[RPBE] Y₂O₃ (yttrium oxide) (No. 206), bixbyite-type, [100] tensile loading, all other stress components relaxed (remark: past the peak, where the crystal may have given way; past the first instability in r2SCAN): σ_true (tension, ε = 21.9%) = 31.1 GPa
[DFT (r2SCAN)] wurtzite gallium nitride, nearest-neighbor Beᵢ–Al_{Ga} pair, charge +2, atom: N with 1 Be at 1.67 Å, 1 Al at 1.95 Å and 3 Ga at 2.05 to 2.12 Å, 1.7 Å from the defect: N Bader charge q (ground state) = -2.01 e, N Bader charge variation ΔQ with respect to the perfect lattice = -0.40 e
[hybrid DFT (HSE06)] H_i near the a-Al₂O₃/bixbyite In₂O₃(001) interface, distance to interface 1 = 2.1 Å, in a-Al₂O₃, CN(O) = 1 at q = +1, CN(Al) = 1 at q = -1 (remark: one site in one model; shallow levels aren't counted): stable charge state across the band gap of bixbyite In₂O₃ = 1 e
[DFT (PBEsol)] α-cristobalite SiO₂(101) surface with 4.9 single silanol groups per nm², band of the Si-O stretch of OH bonded to Hf and Si (one mode per cell) at the reacting site after the step O-HfCl3* + MeNH2 → O-HfCl2(NHMe)* + HCl (earlier: HfCl4 binds at O-H and loses Cl as HCl), slab model with a cell area of 1.6 nm² (remark: not checked against measurements; another conformer than in r2SCAN+rVV10; the product may have lower forms; rough, from few k-points): integrated IR absorption intensity per cell, summed over both in-plane polarisations = 150 km/mol